Calculated properties

trigonal Rh3Ge2 (No. 164) was studied in GAM, where its heat of formation equals -0.59 eV/atom.
Within DFT-r2SCAN, In4AlP4As (Imm2) is found to have a heat of formation of -0.43 eV/atom.
AgAuBr2Cl2 (P-1) was studied in r2SCAN+D3(BJ), where its heat of formation equals -0.52 eV/atom.
triclinic SnZrI5Cl (No. 1) was studied in PET-OMAD-S (machine-learned potential), where its heat of formation equals -1.00 eV/atom.
Within DFT-PBEsol, rhombohedral AlInAsSb (No. 160) is found to have a heat of formation of -0.18 eV/atom.
monoclinic RuPSe (No. 14) was studied in DFT-HSE06 (remark: doubtful: it includes the strain energy of another functional's geometry), where its heat of formation equals -0.64 eV/atom.
Within DFT-HSE06, rhombohedral Ga3In2S2 (No. 166) (remark: doubtful: it includes the strain energy of another functional's geometry) is found to have a heat of formation of 0.00 eV/atom.
tetragonal CsKMg2As2 (No. 99) was studied in DFT-r2SCAN, where its heat of formation equals -0.83 eV/atom.
Within rVV10, Hg3Sb2Br2 (P-1) is found to have a heat of formation of -0.27 eV/atom.
cubic Rb2SeF6 (No. 225) was studied in DFT-PBEsol, where its heat of formation equals -2.28 eV/atom.
monoclinic MgSnZn2Te4 (No. 12) was studied in DFT-HSE06, where its heat of formation equals -0.44 eV/atom.
Within DFT-r2SCAN, rhombohedral HgMg3S2Te2 (No. 160) is found to have a heat of formation of -1.06 eV/atom.
orthorhombic TaMoSi (No. 46) was studied in TPSS (remark: doubtful: it includes the strain energy of another functional's geometry), where its heat of formation equals -0.49 eV/atom.
orthorhombic LaPd (No. 63) was studied in DFT-PBEsol, where its heat of formation equals -0.77 eV/atom. Experimentally, LaPd (Cmcm) has a formation enthalpy of -0.79 eV/atom (298 K, high temperature calorimetry).
Within AM05, cubic Sc2HgIn (No. 225) is found to have a heat of formation of -0.49 eV/atom.
Within DFT-HSE06, ScBiS (P4/nmm) is found to have a heat of formation of -1.03 eV/atom.